PBEsol ΔSCF on r2SCAN+rVV10 geometries run on bare C54-TiSi2(001), F atom (bonded to Si, and to Ti of the surface) of intact adsorbed SiF2, coverage 0.64 per nm² (remark: its lab check passed, but had no case like this; the thin slab distorts; the surface is metastable, as it has a lower form; a bond of the surface opens) finished: F 1s core-level binding energy (CLBE, Fermi-level reference, aligned to one measured peak) = 685.97 eV
dielectric-dependent r2SCAN hybrid on r2SCAN geometries run on Ge [Fd-3m], interstitial N at the perfect screw dislocation, Burgers vector 1/2⟨110⟩, line along ⟨110⟩, core structure: glide set, reconstructed with a double period, one defect per 16.1 Å of line (remark: the same calculation in r2SCAN missed its lab check in Si; an electronic state is unsure) finished: defect–dislocation binding energy for q = -1, positive for attraction = 1.98 eV
TASK on r2SCAN geometries run on P-4m2 InAlP₂ doped with 1.4×10²¹ cm⁻³ Sn (12.5% of the In sites), non-SOC calculation, ordered alloy host at its undoped r2SCAN lattice constants, periodic neutral impurity array (remark: not checked against measurements; its carriers are neither clearly free nor bound) finished: change in VBM energy due to doping, with the host atom cores as reference = -0.055 eV, spectral weight PKm(k) of the valence band edge state = 99 %, VBM weight on Sn = 1.2 %, Ev(minority spin) − Ev(majority spin) = 0.025 eV, doping-induced conduction band edge shift (aligned at the host cores) = -0.123 eV, spectral weight retained by the conduction band edge = 98 %
r²SCAN run on amorphous In-Zn mixed oxide with a molar In-to-Zn ratio of 1:2, H atom (of a hydroxyl; nearest O at 1.016 and 1.61 Å; its O has Zn at 1.88 Å (which has 4 O), In at 2.13 Å (5 O)) at interstitial H (charge +1; as a hydroxyl; nearest metals Zn at 2.3 Å, In at 2.7 Å, Zn at 2.8 Å, In at 2.9 Å and Zn at 3.0 Å) (remark: such values missed their lab check, which had only other elements; a learned potential made the glass; includes a lasting rearrangement of the glass) finished: ²H quadrupolar coupling constant (C_Q) = 0.158 MHz, asymmetry ηQ of the quadrupole coupling tensor = 0.08
PBEsol on HSE06 geometries run on diamond cubic Si [Fd-3m], Ge_Si–S_Si pair, charge +1, spin 1/2, about C3v symmetry, nucleus: S with 3 Si at 2.34 Å, part of the defect, 2.87 Å from the atom with the most spin finished: e²Qq/h of ³³S = 13.1 MHz, integrated spin magnetization in the atom's Voronoi volume = 0.050 electrons
HSE06 run on wurtzite AlN [P63mc], Zr on Al's site next to Zr on Al's site, charge +1, spin 1/2, about Cs symmetry, nucleus: Al with 4 N at 1.86 to 1.90 Å, 3.15 Å from the atom with the most spin, mean of 2 alike (remark: the isotropic part lacks core polarization) finished: ²⁷Al Fermi contact coupling A_iso = 13.3 MHz, ²⁷Al dipolar hyperfine coupling b (A∥ = a_iso + 2b) = 0.76 MHz
DD-r2SCAN run on cubic GaAs, Cu_Ga–Sn_Ga pair, lowest-energy configuration for each charge state finished: lowest eigenvalue of the elastic dipole tensor in charge state -1, with the Fermi level at the VBM (positive for lattice expansion) = 2.7 eV, intermediate principal value of the elastic dipole tensor (positive = expansive) for charge state -1, Fermi level at the VBM = 2.8 eV, maximum eigenvalue of the elastic dipole tensor Pij for q = -1 and EF = E_VBM (positive = expansive) = 3.1 eV
RPBE ΔSCF on r2SCAN+rVV10 geometries run on adsorbate-free Ru(0001), C atom (in C7H9Ru; bonded to 3 H and C) of the adsorbed product of the step Ru(EtCp)2 → Ru(EtCp)* + EtCp*, coverage = 0.99/nm2 (remark: not checked against measurements; the product may have lower forms) finished: core-level C 1s binding-energy shift (relative to C bonded to 3 H and C in gaseous Ru(EtCp)2, after adding the adsorbate-free surface's work function) = -0.54 eV
TASK run on O vacancy in the vicinity of the a-Al₂O₃/a-HfO₂ interface, 1.9 Å from interface 1 on the amorphous HfO₂ side (remark: one site in one model; a metastable level in HSE06; the glass itself may hold the carrier; the defect moves or rebonds away from this site; a lower structure may be missing; the same calculation in HSE06 missed its lab check) finished: (+2/+1) charge transition level above the a-HfO₂ VBM = 5.27 eV
r2SCAN on HSE06 geometries run on A-type La₂O₃, Co_La center, charge -1, spin 3/2, about C3v symmetry, nucleus: O with 1 Co at 2.08 Å and 4 La at 2.33 to 3.24 Å, 2.08 Å from the atom with the most spin (remark: in a test radical the isotropic part was over 25% off the all-electron value) finished: a_iso(¹⁷O) = -12.6 MHz, ¹⁷O anisotropic HFCC A_aniso (A∥ = A_iso + 2A_aniso) = -3.07 MHz
transition-state theory with Eckart tunneling on r2SCAN-D4//ωB97X-D3(BJ) run on the gas-phase oxidative addition NiCl2 + N2H4 → Ni(NH2)2Cl2 (remark: the same calculation in ωB97M-V missed its lab check on rates; spin-contaminated; needs a change of spin, so may be far slower; may be far slower at low pressure; the pair may be trapped as a complex) finished: base-10 logarithm of the bimolecular rate constant in cm³ molecule⁻¹ s⁻¹ for the triplet path at 100 °C in the high-pressure limit = -19.0, base-10 logarithm of the bimolecular rate constant in cm³ molecule⁻¹ s⁻¹ for the triplet path at 200 °C in the high-pressure limit = -17.5, base-10 logarithm of the bimolecular rate constant in cm³ molecule⁻¹ s⁻¹ for the triplet path at 300 °C in the high-pressure limit = -16.6, base-10 logarithm of the bimolecular rate constant in cm³ molecule⁻¹ s⁻¹ for the triplet path at 400 °C in the high-pressure limit = -15.8
B3LYP-D4/C-PCM run on first intermediate in the aqueous cleavage of the Si-Ge bond of Si(OH)2-Ge on an edge of a ten-atom cage cut from silicon and capped with H, as on a (100) face, with Si elsewhere (a cluster model of SiGe) by F⁻, 3 further explicit waters, etchant at 1 mol/L, associative path; at this point: adduct finished: silicon–germanium separation along the bond to the leaving group = 2.894 angstrom, length of the new Si-F bond = 1.694 angstrom, angle θ between the newly formed bond and the bond to the leaving group (LG) = 174 °